Q: What does DFT (r2SCAN) give for Hg2Sn2BiAs3 (C2, no. 5)?
A: The energy of formation is 0.01 eV/atom.

Q: What does r2SCAN+SOC give for Al7PSb6 (I-4m2)?
A: The energy of formation is -0.30 eV/atom.

Task: estimate the optPBE-vdW result for Ca5As8 (C2/m, no. 12).
Answer: energy of formation -0.87 eV/atom

Q: What does BLYP give for RbRhS2 (R-3m, no. 166) (remark: doubtful: it includes the strain energy of another functional's geometry)?
A: The energy of formation is -0.81 eV/atom.

Q: What does DFT-PBEsol give for Ti3RuPt2Fe3Al3 (Imm2, no. 44)?
A: The energy of formation is -0.75 eV/atom.

Q: What does DFT-PBEsol give for Sr3Ti2ZrO9 (P-3m1, no. 164)?
A: The energy of formation is -3.28 eV/atom.

Task: estimate the DFT (r2SCAN) result for Pt2Ge (I4/mmm).
Answer: energy of formation -0.44 eV/atom

Task: estimate the DFT-PBEsol result for Cs3Br2Cl (Cmcm, no. 63).
Answer: energy of formation -1.92 eV/atom

Task: estimate the OFR2 result for CaCuAl (P-62m, no. 189).
Answer: energy of formation -0.24 eV/atom

Q: What does hybrid DFT (HSE06) give for FeNi3Al4 (P4/mmm, no. 123)?
A: The energy of formation is -0.51 eV/atom.

Task: estimate the DFT (LDA) result for ScZrTi2As2 (I4mm, no. 107).
Answer: energy of formation -1.13 eV/atom

Q: What does DFT (LDA) give for In3GaSe6 (R3, no. 146) (remark: doubtful: it includes the strain energy of another functional's geometry)?
A: The energy of formation is -0.44 eV/atom.